DFT results

MoKCs2BrF5 (space group No. 107) ((001)-plane biaxial strain: -1.5%) was studied in HSE06 (remark: without LO-TO splitting), where its top zone-centre optical mode equals 483 cm^-1.

Ge2ZrTiO8 (space group No. 35) was studied in PBEsol, where its calculated smallest valence-to-conduction band gap at the same k-point equals 1.789 eV.

Within r²SCAN, SbNO (space group No. 24) is found to have a lowest zone-centre optic mode frequency (negative when imaginary) of 143.8 cm^-1.

Rh4As4SO3 (space group No. 8) was studied in r2SCAN+D3(BJ)-ATM, where its calculated smallest valence-to-conduction band gap at the same k-point equals 0.794 eV.

Within r²SCAN, NaCuAl2O4 (space group R-3m) (1 + 1 superlattice) is found to have a median optical transition energy of 11.03 eV.

InAlGa4Ni6 (space group No. 139) was studied in r2SCAN+rVV10, where its N(E) within ~0.4 eV of EF equals 0.417 states/eV per atom and its ΔE_mix vs. P4/mmm Ni3Ga2Al and P4/mmm Ni3Ga2In equals 24.90 meV/atom.

Within PBEsol, Cu4Ti3Si2 (space group No. 189) (remark: without LO-TO splitting) is found to have a top zone-centre optical mode of 389 cm^-1.

Within LDA, RhLiAgNaH6 (space group No. 216) is found to have an average electron effective mass of 0.83 m₀.

FeIrSi2 (space group P4/mmm) was studied in HSE06, where its Debye temperature from elastic wave velocities equals 407.9 K.

Within PBEsol, AlMgY (space group No. 74) is found to have an electron-phonon resistivity at 300 K of 30.5 uOhm cm.

Within rVV10, PbB2S2OF2 (space group No. 8) is found to have a highest phonon frequency at q = 0 for the cell used in the calculation of 1006 cm^-1.

Within PBEsol, wurtzite GaAs is found to have a directionally averaged lattice thermal conductivity κL at 300 K of 33.33 W/m-K, a phonon thermal conductivity perpendicular to the c-axis at 300 K of 33.31 W/m-K, a lattice contribution to the c-axis thermal conductivity at 300 K of 33.35 W/m-K and a κl,avg (300 K, no isotope scattering) of 33.91 W/m-K. In the lab, GaAs (F-43m) shows a thermal conductivity of 46 W/(m K) (typical value) and a thermal conductivity of 0.46 W/(cm K) (300 K).

Within PBEsol, Ag3CuTi2 (space group No. 187) ((11-20)-plane biaxial strain: -1.5%) is found to have a lowest zone-centre optic mode frequency (negative when imaginary) of 33.01 cm^-1.

Within PBEsol, ZnBeSeTe (space group No. 25) (+3.6% [001] uniaxial strain) is found to have a lowest zone-centre optic mode frequency (negative when imaginary) of 77.09 cm^-1, a directionally averaged lattice thermal conductivity κL at 300 K of 17.76 W/m-K and a κl,avg (300 K, no isotope scattering) of 19.23 W/m-K.

Within HISS, BaAg2SiSe4 (space group I-42m) is found to have an average electron effective mass of 0.20 m₀.

Within PBEsol, In2SrS4 (space group No. 97) is found to have a static k value of 12.5.